Calculated properties

Calculations on Ni-site Pt (Pt_Ni) in Ni2Si (Pnma) (Ni 4c site with nearest-neighbor Si at 2.32 Å) with DFT-r2SCAN yield a point-defect relaxation volume from a 192-site supercell calculation of 6.4 Å³, a d_min(defect–Si) of 2.41 Å, an off-centre displacement of the Pt defect atom from its site of 0.07 Å and a net atomic charge of the Pt defect atom from Bader analysis of -1.13 e. Calculations on Ti at an interstitial site (Ti_i) in monoclinic HfO2 (P21/c) (minimum-energy configuration at every charge state) with DFT-r2SCAN (remark: the spin is unsure; not checked against measurements) yield an Ω_rel for q = +2 with E_F at the valence-band maximum of 5.9 Å³, an Ω_rel for q = +2 with E_F at the conduction-band minimum of 7.7 Å³, a gradient of formation energy against tensile biaxial strain, (001) plane, charge +2, p-type limit (E_F at VBM) of -118 meV/% and a strain derivative of the defect formation energy under uniaxial tension along [100], charge state +2, Fermi level at the VBM of 58 meV/%. Calculations on N-site P complexed with F at an interstitial site (P_N–F_i) in wurtzite GaN (P63mc) (minimum-energy configuration at every charge state) with DFT-r2SCAN (remark: not checked against measurements) yield an Ω_rel for q = +3 with E_F at the valence-band maximum of 27.0 Å³, an Ω_rel for q = +3 with E_F at the conduction-band minimum of 44.2 Å³, a gradient of formation energy against tensile biaxial strain, (001) plane, charge +3, p-type limit (E_F at VBM) of -681 meV/%, a lowest slope of formation energy vs. tensile strain among defect orientations, uniaxial stress along [100], charge +3, Fermi level at the valence band maximum of -301 meV/% and an upper limit over orientations of the formation energy vs. tensile strain slope, uniaxial stress along [100], charge +3, Fermi energy at the valence band edge of -192 meV/%. With DFT-HSE06, we obtain for N-site C complexed with Al-site Si (C_N–Si_Al) in w-AlN (minimum-energy configuration at every charge state) (remark: not checked against measurements) a relaxation volume in charge state 0 of 0.1 Å³, a slope of the defect formation energy versus biaxial strain in the (001) plane (tensile positive) for charge state 0 of 0 meV/%, a rate of change of the formation energy with uniaxial-stress tensile strain along [100], q = 0, lowest value over orientations of -3 meV/% and a strain derivative of the defect formation energy for uniaxial stress along [100] (tensile strain positive), charge state 0, maximum over defect orientations of 6 meV/%. With DFT-PBEsol, we obtain for Mn at an interstitial site (Mn_i) in anatase TiO2 (I41/amd) (in the lowest-lying minimum on its diffusion path) (remark: not checked against measurements) an Ω_rel for q = +3 with E_F at the valence-band maximum of 10.3 Å³ and an Ω_rel for q = +3 with E_F at the conduction-band minimum of 6.7 Å³. With DFT-PBEsol, we obtain for interstitial F in zinc-blende GaP (F-43m) (in the lowest form on its migration path) (remark: not checked against measurements) an Ω_rel for q = -1 with E_F at the valence-band maximum of 6.3 Å³ and an Ω_rel for q = -1 with E_F at the conduction-band minimum of 9.7 Å³. Calculations on Si-site B complexed with Si-site B (B_Si–B_Si) in 4H-SiC (P63mc) (minimum-energy configuration at every charge state) with DFT-r2SCAN (remark: not checked against measurements) yield an Ω_rel for q = -1 with E_F at the valence-band maximum of -10.3 Å³, an Ω_rel for q = -1 with E_F at the conduction-band minimum of -10.6 Å³, a gradient of formation energy against tensile biaxial strain, (001) plane, charge -1, p-type limit (E_F at VBM) of 283 meV/%, a lowest slope of formation energy vs. tensile strain among defect orientations, uniaxial stress along [100], charge -1, Fermi level at the valence band maximum of 89 meV/% and an upper limit over orientations of the formation energy vs. tensile strain slope, uniaxial stress along [100], charge -1, Fermi energy at the valence band edge of 149 meV/%. With DFT-r2SCAN, we obtain for O-site F complexed with H at an interstitial site (F_O–H_i) in α-quartz GeO2 (P3121) (minimum-energy configuration at every charge state) (remark: the pair may not be bound; not checked against measurements) an Ω_rel for q = +2 with E_F at the valence-band maximum of -3.5 Å³, an Ω_rel for q = +2 with E_F at the conduction-band minimum of 9.8 Å³, a gradient of formation energy against tensile biaxial strain, (001) plane, charge +2, p-type limit (E_F at VBM) of 37 meV/%, a lowest slope of formation energy vs. tensile strain among defect orientations, uniaxial stress along [100], charge +2, Fermi level at the valence band maximum of -19 meV/% and an upper limit over orientations of the formation energy vs. tensile strain slope, uniaxial stress along [100], charge +2, Fermi energy at the valence band edge of 39 meV/%.